Computed values

compound	space group	case	method	remark	specific surface energy [J m⁻²]
intermetallic KPt3Ga2(11-21) surface	No. 191	-	r2SCAN	-	1.1
Cr2GeC MAX phase(20-21) surface	-	-	r2SCAN	-	1.7
ThRh2Ge2 (thorium rhodium germanide)	No. 139	(103) surface	r2SCAN	-	1.1
Cs2CuPdI5	P4/mmm	(111) surface, another cut	r2SCAN	perhaps lowered by a distortion	0.1
intermetallic Zr2VAl3(001) surface	No. 63	-	r2SCAN	-	1.9
CdGeN2(110) surface	No. 122	-	r2SCAN+rVV10	-	1.9
KBa7Sb3Te3	R3	(3-1-21) surface	r2SCAN+rVV10	-	0.6
Sc2ZrN3 (scandium zirconium nitride)	No. 71	(105) surface	r2SCAN	-	1.8
InAlO3 (indium aluminum oxide)	No. 33	(021) surface	r2SCAN	may be polar	1.5
Zr4Ni3Ge	Pmm2	(110) surface, no spin	PBEsol	-	1.8
MgHfO3	R3c	(11-20) surface	r2SCAN	-	1.8
intermetallic Sc5Ir4Ga(211) surface	No. 83	-	r2SCAN	-	1.8
Hf2W3Ru	R-3m	(10-14) surface	r2SCAN	-	3.1
SrCaMgTeO6	Pc	(111) surface	r2SCAN	-	1.4
CuSe	P63mc	(10-12) surface	r2SCAN	-	0.4
Hf4InGaN2 (hafnium indium gallium nitride)	No. 59	(001) surface	r2SCAN	-	1.6
NaMoN2 (sodium molybdenum nitride)	No. 194	(10-15) surface	r2SCAN	-	0.8
TiSi2 (titanium silicide)	No. 141	(106) surface	r2SCAN	-	1.7
Gd3NTe3	P21/c	(010) surface	r2SCAN+rVV10	-	0.8
La3InO6 (lanthanum indium oxide)	No. 14	(010) surface	r2SCAN	-	0.9
intermetallic Sr5NiPd2Zn2(010) surface	No. 63	no spin	r2SCAN	-	0.4
Ti2Al3N (titanium aluminum nitride)	No. 194	(0001) surface	PBEsol	-	0.9
Hg2Mg2Ag2Tl3NaS10(501) surface	No. 21	-	r2SCAN	-	0.4
Ti15Sn4OsO40 (titanium tin osmium oxide)	No. 2	(011) surface	r2SCAN	-	1.0